{"compound": "cubic Ca3SnO(100) covered by tetragonal SnO2(100)", "method": "r2SCAN+rVV10", "work of separation [J/m²]": 1.29, "shortest distance across [Å]": 2.24, "interface dipole [eV]": 3.57}
{"compound": "hexagonal AuSn(10-11) covered by body-centered cubic Na(100)", "method": "r2SCAN+rVV10", "work of separation [J/m²]": 1.48, "shortest distance across [Å]": 2.92, "contact potential [eV]": -1.92}
{"compound": "F-43m Li2AgSb(110) on I-42d CuInSe2(110)", "method": "r2SCAN+rVV10", "work of separation [J/m²]": 0.724, "shortest distance across [Å]": 2.45, "interface dipole [eV]": -1.30}
{"compound": "WSi2N4 on GaS", "method": "r2SCAN+rVV10", "binding energy [meV/Å²]": 16.7, "spacing [Å]": 3.35, "interface dipole [eV]": -0.0840}